With r²SCAN+rVV10, we obtain for the (11$\bar{2}$0) facet of Ca$_2$AsI in No. 166 (d$_{slab}$ = 8.7 Å) an E$_{surf}$ of 0.84 J m-2.
Calculations on the (110) facet of Sn$_3$AuNi in No. 14 (d$_{slab}$ = 9.2 Å) with HISS yield a WF of 4.30 eV.
Calculations on the point defect Re$_\text{Pd}$ in B2 CuPd in No. 221 (1 in every 16 substituted) with HSE12s (remark: doubtful: a missing or small moment may come from starting with too little spin, or none) yield a density of electronic states g(E) within roughly 0.4 eV on either side of the Fermi level of 0.355 states/eV per atom.
With MS-B86bl, we obtain for the (100) facet of perovskite PbCaO$_3$ (d$_{slab}$ = 11.8 Å) an ionization potential (IP) of 6.04 eV.